DFT results

With r2SCAN+rVV10, we obtain for a single Sn adatom on W(110) a distance to the nearest W atom (at the easiest hop's saddle) of 2.75 Å, a height above the clean surface's outermost atom (at the easiest hop's saddle) of 2.35 Å, a Bader charge (at the easiest hop's saddle) of 0.06 e and a magnitude of its Hirshfeld spin moment (at the easiest hop's saddle) of 0.00 μB.